Simulation summary

PBEsol on HSE06 geometries run on hexagonal La2O3, substitutional nickel impurity at the lanthanum site, charge 0, spin 3/2, about C3v symmetry, nucleus: La with 7 O at 2.36 to 2.77 Å, 3.93 Å from the atom with the most spin, mean of 6 alike (remark: hardly checked against measurements for such a metal; the isotropic part lacks core polarization) finished: isotropic hyperfine constant a_iso of ¹³⁹La = 8.25 MHz, anisotropic ¹³⁹La hyperfine coupling constant b (A∥ = a + 2b) = 1.89 MHz